| Formula | Symmetry | Functional | Result |
|---|---|---|---|
| Sc2SbO2 | I4/mmm | hybrid DFT (HSE06) | volume 16 Å³/atom |
| K₄IBrCl₂F₄ | #38 | DFT (PBEsol) | low-frequency dielectric constant 8 |
| CaCu₂Te₂ | #164 | DFT (r2SCAN) | hole effective mass mh* harmonically averaged over directions 0.265 mₑ |
| Ag₂In₄Ni₂BiSb₃ | #5 | PBEsol+DMFT | largest paramagnetic-state d-shell local moment at long times 0.060 μB; max. d-shell μ_inst 0.961 μB; effective mass enhancement 1.117 |